## tetragonal Sr2HfMnO6 [P4/mmm, tetragonal], -3% uniaxial strain along [001]
PBE results
remark: not the ground state
lattice parameter a: 4.063 Å
cell length c: 7.654 Å
density: 6.632 g/cc
avg. NN distance r_NN: 2.098 Å
shortest Hf nearest-neighbour distance: 2.022 Å
largest Hf–ligand distance in the first coordination shell: 2.032 Å